Calculated properties

interstitial N at the (211) twin boundary in C11b WSi2, one solute atom per 0.85 nm² by r2SCAN (remark: not checked against measurements) → segregation energy from an interstitial site in bulk WSi2 (negative if bound) (most stable site) -2.32 eV